Formula	Symmetry	System	Method	Remark	Specific surface energy [J/m²]
Ti2Si3Ge	C2	(100) surface, 6.4 Å film	PET-OMat-S (machine-learned potential)	-	1.68
ThCr2Si2-type Ir2LaSi2(100) surface	-	6.2 Å thick layer	PET-OMat-S (machine-learned potential)	-	1.64
WAs2	C2/m	(100) surface, 12.0 Å film	CHGNet 0.3.0 (machine-learned potential)	-	0.65
rhombohedral HfTiCN(11-20) surface	R3m	4.7 Å thick layer	PBE	-	3.20
rock-salt lutetium monosulfide(001) surface	-	10.6 Å thick layer	PET-OMAD-S (machine-learned potential)	-	0.29
rhombohedral ordered In0.75Ga0.25N(11-20) surface	R3m	5.2 Å thick layer	PBEsol	-	1.48
HfPtSi2	Pmn21	(010) surface, 17.1 Å film	PBEsol	-	2.02
trigonal BiAgAsI(11-20) surface	P3m1	6.4 Å thick layer	PET-OMat-S (machine-learned potential)	-	0.26
monoclinic Zn6SSe5(010) surface	Cm	6.0 Å thick layer	Stillinger-Weber (force field)	-	0.96
monoclinic ordered Mg0.4Zn0.6O(100) surface	C2/m	6.8 Å thick layer	MACE-MPA-0+D3(BJ) (machine-learned potential)	-	1.35
tetragonal MoGeSi(110) surface	I4mm	9.3 Å thick layer	PET-OMAD-S (machine-learned potential)	-	1.88
tetragonal intermetallic RuNiAl2(110) surface	P4/mmm	4.2 Å thick layer	r2SCAN	doubtful: it includes the strain energy of another functional's geometry	2.27